Simulation summary

At the r²SCAN+rVV10 level, the removal of one surface atom as SiH4(g) on Si(110) with a full top-site H termination (one H per top Si atom) after adsorbing 4.8 H per nm² (1.25 nm² cell) (remark: not checked against measurements; a rebuilt layer, which a real surface needn't reach; an upper bound) shows a lowest removal energy found among the sites, with any ligands supplied by the surface of 0.82 eV.